{"compound": "wurtzite ZnSe", "space_group": "P63mc", "system": "(10-10) surface, 3.5 Å film", "method": "PBE", "conduction band minimum below the vacuum level [eV]": 3.55, "experimental value": "ZnSe (F-43m): electron affinity 4.09 eV (approximate value)"}
{"compound": "wolframite-type scandium orthotantalate(010) surface", "system": "17.0 Å film", "method": "r²SCAN", "conduction band minimum below the vacuum level [eV]": 2.74}